Calculated properties

Cu8Zn2Si (#12) was studied in r2SCAN, where its bulk elastic modulus equals 153 GPa.
Li3Ni4CoO8(11-1) (#12) was studied in RPBE, where its RPBE adsorption energy of H equals -0.76 eV, its RPBE adsorption energy of O equals 2.09 eV and its ΔE_H* − ΔE_O* (RPBE) equals -2.85 eV.
Cs4SrH6 (#167) was studied in HSE06, where its E_form equals -0.27 eV per atom.
YAlTeO6(11-24) (#163) was studied in r2SCAN, where its γ_surf equals 1.41 J m⁻².
Within r2SCAN, Cu16Zn8Sn7RuSe24S8 (#1) is found to have a density ρ of 5.46 g/cc, an energy above the lowest-energy combination of other phases of 38 meV/atom and a cohesive energy of 3.41 eV per atom.
CaSnGeO5 (#2) was studied in HSE06, where its computed band gap equals 4.53 eV.
Within LDA, the (01-12) surface of Li2Mg2Cu (R-3m) is found to have a work function Φ of 3.13 eV.
Bi3TaO7 (#20) was studied in HSE06, where its computed band gap equals 3.37 eV.
SrGe2 (Pnma) was studied in the study of doping limits (r2SCAN, against HSE06's band edges), where its E_CBM − E_pin for n-type doping equals -0.606 eV.
Within r2SCAN+rVV10, GdAg3Br6(20-1) (#5) is found to have a γ_surf of 0.32 J m⁻².
Within r2SCAN+rVV10, In4Sb3Se (#121) is found to have a magnetic moment of 0.00 μB per atom.
KCuO(110) (#139) was studied in r2SCAN, where its valence band maximum below the vacuum level equals 2.74 eV.
scheelite CaWO4 was studied in r2SCAN+rVV10, where its magnetic moment equals 0.00 μB per atom.
Within r2SCAN, Y17Bi6InO36(210) (#1) is found to have a γ_surf of 0.96 J m⁻².
Mg8Ag4Cd (I4/mmm) was studied in r2SCAN, where its magnetic moment equals 0.00 μB per atom.
NaAu4Cd2 (#139) was studied in r2SCAN, where its E_form equals -0.28 eV per atom.
Ca2Ni7AlP3(001) (#119) was studied in r2SCAN, where its O adsorption energy (r2SCAN) equals -1.24 eV, its C adsorption energy (r2SCAN) equals 3.41 eV and its E_ads(C) − E_ads(O) (r2SCAN) equals 4.65 eV.
BaY4Si5O17 (#11) was studied in HSE06, where its computed band gap equals 6.64 eV.
CsCd4As3 (#123) was studied in r2SCAN, where its magnetic moment equals 0.00 μB per atom.
GdPd2Si2 (#139) was studied in r2SCAN, where its volume per atom equals 17.2 A^3/atom.
Within an estimate of Ce³⁺'s light (r2SCAN+U ΔSCF and a learned potential's force constants), BaSrSiS4 (#11) is found to have a Ce(III) luminescence Stokes shift (est.) of 0.51 eV and an estimated bandwidth of each component of the Ce³⁺ emission doublet at 300 K of 275 meV.
Pd8RuSe15 (#146) was studied in r2SCAN+rVV10, where its G equals 15 GPa and its Young's modulus E equals 44 GPa.
Within r2SCAN, the (112) surface of TaNb7 (I4/mmm) is found to have a γ_surf of 2.43 J m⁻².
Within HSE06, SrLaScO4 (Cmc21) is found to have a magnetic moment of 0.00 μB per atom.
InAsTe (Pnma) was studied in r2SCAN+rVV10, where its volume per atom equals 30.2 A^3/atom.
TbRhSn (#189) was studied in r2SCAN, where its G equals 41 GPa and its Young's modulus E equals 110 GPa.
Sr3IrZn3 (#12) was studied in r2SCAN, where its volume per atom equals 27.0 A^3/atom.
Within HSE06, TlGaTe2 (I4/mcm) is found to have a computed band gap of 0.92 eV. In the lab, it shows a band gap of 1.2 eV (indirect).
Within r2SCAN, Au2TiAl (#225) is found to have a computed band gap of 0.00 eV.
Ba2ZnN2 (#139) was studied in r2SCAN, where its density ρ equals 5.43 g/cc, its energy above the lowest-energy combination of other phases equals -55 meV/atom and its cohesive energy equals 3.64 eV per atom.
Within HISS, TiMoN2 (#59) is found to have a band gap calculated with HISS of 0.00 eV.
BaPb(BO3)2 (#148) was studied in r2SCAN, where its bulk elastic modulus equals 96 GPa.